the reaction HfH(cyclo[CCHCHCHCH])(NH)* → HfH(NH)* + cyclo[CCHCHCHCH]* on Hf/N-terminated HfN(100) was studied in rev-vdW-DF2 (remark: a much lower path may exist), where its r(Hf···C) of the scissile bond in the transition structure equals 2.94 Å, its imaginary frequency of the transition state (magnitude, rigid slab) equals 83 cm^-1, its total net Bader charge of the adsorbed species in the TS geometry equals -1.49 e and its ΔZPE‡ (forward) equals -0.13 eV.